DFT results

We ran r2SCAN+rVV10 with HSE06 band edges on a Cl-on-S substitution (Cl_{S}) in galena (lead(II) sulfide) (best-case growth conditions for incorporation, μ_Cl = -2.19 eV and μ_S = -1.34 eV with the elemental standard states as zero) (remark: not checked against measurements) and found that its formation energy with Fermi level at valence band top (charge +1) is -0.41 eV and its formation energy with Fermi level in mid gap is 0.00 eV.
When an As-on-O substitution (As_{O}) in B-niobium(V) oxide (8f site coordinated to 2 Nb atoms, average bond length 1.94 Å, growth conditions giving the lowest formation energy, with As and O chemical potentials of 0 and -3.19 eV referenced to the elemental phases) is calculated with r2SCAN with HSE06 band edges (remark: a lower state may be missing; not checked against measurements), the formation energy with Fermi level at valence band top (charge +1) is 0.65 eV.
We ran r2SCAN with HSE06 band edges + a hydrogenic model with r2SCAN's band mass on a Mg-on-Al substitution (Mg_{Al}) in cubic Ga3AlP4 (P-43m) (chemically ordered alloy, growth conditions giving the lowest formation energy, Δμ(Mg) = -1.25 eV, Δμ(Al) = -1.31 eV with respect to elemental Mg and Al) (remark: not checked against measurements) and found that its formation energy with Fermi level at valence band top (charge 0) is 1.62 eV.
When interstitial Ru in tetragonal BaTiO3 (P4mm) (with the pure elements as reservoirs) is calculated with hybrid DFT (HSE06) (remark: the perfect host is probably unstable at 0 K; a lower state may be missing; a hybrid suits this metal reservoir poorly; not checked against measurements), the formation energy with Fermi level at valence band top (charge +2) is 0.00 eV.
When Ba on Zn's site in MgZnSe2 (P-4m2) (an ordered alloy, in the growth that favours it most, with chemical potentials relative to the elements of -3.17 eV for Ba and 0 eV for Zn) is calculated with r2SCAN+rVV10 with HSE06 band edges + a polaron self-interaction correction (remark: not converged with the cell's size; not checked against measurements), the formation energy with Fermi level at valence band top (charge +1) is 1.41 eV.
We ran r2SCAN with HSE06 band edges on the Co interstitial (Co_{i}) in cubic Dy2O3 (dysprosia) (Ia-3) (dopant-favourable growth limit, μ_Co − μ_Co(elemental) = 0 eV) (remark: a lower state may be missing; the guest's 4f shell is frozen; not checked against measurements) and found that its formation energy with Fermi level at valence band top (charge +3) is -4.49 eV, its formation energy with Fermi level at valence band top (charge +2) is -3.27 eV, its formation energy with Fermi level at valence band top (charge +1) is -0.73 eV, its formation energy with Fermi level at valence band top (charge 0) is 3.94 eV, its formation energy with Fermi level at valence band top (charge -1) is 8.55 eV and its formation energy with Fermi level in mid gap is 1.99 eV.
When an I-on-Te substitution (I_{Te}) in rhombohedral Bi3SbTe6 (R-3m) (ordered alloy, lattice site 3a, coordination shell Bi ×6 at avg. 3.26 Å, best-case growth for forming this defect, Δμ(I) = -1.06 eV, Δμ(Te) = -0.22 eV w.r.t. the pure elements) is calculated with r2SCAN+rVV10 with HSE06 band edges + a hydrogenic model with r2SCAN's band mass (remark: not checked against measurements), the formation energy with Fermi level at valence band top (charge 0) is 1.10 eV.
We ran r2SCAN with HSE06 band edges on a Ga-on-Mg substitution (Ga_{Mg}) in cubic MgZn7Se8 (F-43m) (chemically ordered alloy, growth conditions giving the lowest formation energy, Δμ(Ga) = 0 eV, Δμ(Mg) = -1.56 eV with respect to elemental Ga and Mg) (remark: not checked against measurements) and found that its formation energy with Fermi level at valence band top (charge +1) is -1.44 eV, its formation energy with Fermi level at valence band top (charge -1) is 3.83 eV and its formation energy with Fermi level in mid gap is -0.19 eV.